{"formula": "H-terminated Si(100)-(2×1), one H per dimer atom", "case": "etch step (*Si)2(*SiH)SiF + HF(g) + H2O(g) → (*Si)2SiF2 + *SiH2 + H2O(g) (HF breaking the Si-Si dimer bond, with H2O as the proton's relay), in-plane supercell area: 1.18 nm2", "xc": "transition-state theory on RPBE//r²SCAN+rVV10", "remark": "r2SCAN+rVV10 missed its lab check on barriers", "log10 k_ads→TS (s⁻¹) at 25 °C, adsorbed state as reactant": -12.2, "log10 k_ads→TS (s⁻¹) at 250 °C, adsorbed state as reactant": -2.2}
{"formula": "amorphous SiO2 with a surface OH concentration of 4.1 × 10¹⁴ cm⁻²", "case": "etch step (*O)2SiCl2 + HCl(g) + H2O(g) → (*O)SiCl3 + *OH + H2O(g) (HCl breaking the Si-O back bond, with H2O as the proton's relay; once the site has reacted with 1 HCl), 1.45 nm² slab cell, reaction at the Si with starting bonds of 1.60 and 1.61 Å to O and 2.02 and 2.04 Å to Cl, of which the 1.61 Å one is cleaved", "xc": "transition-state theory on HSE06-D3(BJ)//r²SCAN+rVV10 with a CCSD(T) cluster correction", "remark": "r2SCAN+rVV10 missed its lab check on barriers; one patch of a glass that a learned potential made; one site of one small amorphous model; the products lie above the transition state; the surface is metastable, as it has a lower form", "log10 of the elementary-step rate constant in s⁻¹ from the adsorbed state at T = 25 °C": -7.6, "log10 of the elementary-step rate constant in s⁻¹ from the adsorbed state at T = 250 °C": 0.7, "log10 of the elementary-step rate constant in s⁻¹ from the adsorbed state at T = 600 °C": 5.0}
{"formula": "H/Si(001)-(2×1), H-covered everywhere but the reaction site", "case": "reaction NH3(g) → NH2* + H* (dissociative adsorption; NH2 goes to the Si atom and H to the Ge atom) at the two atoms of one dimer (bare Si and bare Ge), 2.36 nm² simulation cell", "xc": "transition-state theory on ωB97M-V//r²SCAN+rVV10 with a CCSD(T) cluster correction", "remark": "r2SCAN+rVV10 missed its lab check on barriers", "log10 k_ads→TS (k in s⁻¹) at 1000 °C": 9.1}